First-principles data

crystal & case & functional & density of states N(E) averaged over approximately EF ± 0.2 eV [states/eV per atom] \\
\hline
TiPSe & (001) surface slab, about 12 Å thick (on the ordered crystal's own axes), with Te for the outermost Se & PBEsol & 0.357 \\